cubic diamond (C), substitutional palladium impurity, charge 0, spin 1, about C3v symmetry, nucleus: C with 4 C at 1.51 to 1.56 Å and 1 Pd at 2.49 Å, 2.49 Å from the atom with the most spin, mean of 3 alike by DD-PBE0 on HSE06 geometries => isotropic ¹³C hyperfine coupling a -6.31 MHz, axial ¹³C hyperfine coupling b (A∥ = a + 2b) 0.40 MHz, net spin on the atom (in its Voronoi cell) -0.003 electrons
4H-SiC, complex formed by scandium replacing silicon and scandium replacing silicon, 4H polytype, charge -1, spin 1/2, on the quasi-cubic site of Si and the quasi-cubic site of Si, about C1 symmetry, nucleus: C with 4 Si at 1.89 to 1.92 Å, 3.04 Å from the atom with the most spin by PBEsol on HSE06 geometries => isotropic ¹³C hyperfine coupling a 1.67 MHz, axial ¹³C hyperfine coupling b (A∥ = a + 2b) 4.55 MHz, net spin on the atom (in its Voronoi cell) 0.042 electrons
corundum (Al₂O₃), complex formed by carbon replacing oxygen and carbon replacing oxygen, charge 0, spin 1, about C1 symmetry, nucleus: C with 1 C at 1.43 Å and 3 Al at 1.97 to 2.05 Å, part of the defect, 1.43 Å from the atom with the most spin by PBEsol on HSE06 geometries => isotropic ¹³C hyperfine coupling a 0.71 MHz, axial ¹³C hyperfine coupling b (A∥ = a + 2b) -13.7 MHz, net spin on the atom (in its Voronoi cell) 0.575 electrons